Simulation summary

formula, case, functional, remark, result
(101)-oriented alpha-cristobalite SiO2 with 4.9 Q3 Si-OH surface sites per nm², "band of the antisymmetric C-H stretch of CH3 bonded to N (the highest in wavenumber of 3 such; 3 modes per cell) at the reacting site after the step Hf-O-H* + SiH(NMe2)3 → Hf-O-SiH(NMe2)2* + HNMe2 (earlier: HfCl4 binds at O-H and loses Cl as HCl, then H2O replaces the grafted group's Cl with OH, releasing HCl (three times)), 1.6 nm² per periodic cell", r2SCAN+rVV10, the product may have lower forms, avg. bond length (stretching bonds) 1.091 Å; longitudinal Cartesian force constant between the bonded atoms 30.4 eV/Å²
β-Si3N4(0001) with NH2 and NH coverages of 6.0 and 6.0 nm⁻², "band of the N-H stretch of hydrogen-bonded NH2 bonded to Hf and Si (the higher in wavenumber of 2 such; one mode per cell) at the reacting site before the step N-HfCl2(NH2)* + NH3 → N-HfCl(NH2)2* + HCl (earlier: HfCl4 binds at N-H and loses Cl as HCl, then NH3 replaces the grafted group's Cl with NH2, releasing HCl), 1.5 nm² per periodic cell", PBEsol, -, avg. bond length (stretching bonds) 1.036 Å
amorphous InGaZnO4 with a surface OH density of 6.9 nm⁻², "band of the In-O stretch of OH bonded to Al and In (mixed with the bend of OH bonded to Al and In; the lower in wavenumber of 2 such; one mode per cell) at the reacting site before the step O-H* + O-AlMe2* → (O)2AlMe* + CH4 (earlier: AlMe3 monomer binds at O-H and loses Me as CH4), 1.2 nm² per periodic cell", r2SCAN+rVV10, "one small patch, and a learned potential made the glass", avg. bond length (stretching bonds) 2.182 Å